Simulation summary

alpha-NaS; PBEsol; orientationally averaged effective hole mass (harmonic average) 1.040 mₑ
TaBiPb2O6 (No. 87); PBE; orientationally averaged effective hole mass (harmonic average) 0.445 mₑ
Ge2SnTiO6 (Pmm2); PBE (remark: doubtful); orientationally averaged effective hole mass (harmonic average) 0.852 mₑ
Ti3SrBa2O9 (No. 65), ε_[010] = -2.4%, uniaxial; PBE (remark: doubtful); orientationally averaged effective hole mass (harmonic average) 1.210 mₑ
ordered Sc0.25Al0.75N (No. 8), under biaxial strain of +1% in the (100) plane; r2SCAN; orientationally averaged effective hole mass (harmonic average) 2.463 mₑ; E_strained − E_unstrained 2.263 meV/atom; average in-plane normal stress (+ tensile, − compressive) 3.276 GPa
RbO (Immm); optB86b-vdW; orientationally averaged effective hole mass (harmonic average) 3.017 mₑ
KRb2AsF6 (No. 225), +0.75% shear deformation between [001] and [110]; PBEsol (remark: doubtful); orientationally averaged effective hole mass (harmonic average) 1.910 mₑ
ordered AlP0.5As0.5 (No. 156), +3.6% shear deformation between [0001] and [1-100]; PBEsol; orientationally averaged effective hole mass (harmonic average) 0.345 mₑ; E_strained − E_unstrained 2.911 meV/atom; shear stress 1.196 GPa